Calculated properties

Formula, Case, Theory, Remark, Ru 3d5/2 core-level binding energy relative to EF (calibrated against one experimental peak) [eV], XPS chemical shift of Ru 3d5/2 from the substrate component [eV], Ru 3d5/2 initial-state shift vs. the substrate line [eV], Final-state (screening) contribution to the Ru 3d5/2 binding energy shift from the substrate line [eV]
"Ru(0001)-p(2×2)-O (θ = 1/4, hcp sites)", "surface Ru atom (bonded to 9 Ru, and to Cl of the adsorbate; 1.2 Å below the adsorbate-free surface's top heavy atom) beside intact adsorbed SiCl2, surface coverage 0.99 nm⁻²", r2SCAN ΔSCF on r2SCAN+rVV10 geometries, "its lab check passed, but had no case like this; a bond of the surface opens", 279.68, -0.31, -0.27, -0.04